Simulation summary

Cu3ScS3 (space group P-31m) by HSE06 -> calculated minimum direct energy gap 2.17 eV [experimental value: Cu3ScS3 (trigonal, P-3): band gap = 1.86 eV (thermal gap from conductivity)]